tetragonal spinel FeCr₂O₄; r²SCAN+U+rVV10; net magnetic moment μ 0.3 μ_B/atom [experiment: FeCr2O4 (spinel, Fd-3m): saturation moment per atom 0.12 μB (4.2 K, at 10 kOe)]